Simulation summary

lithium aluminum fluoride Li2AlF5 (No. 71) | DFT-PBEsol | heat of formation -3.27 eV/atom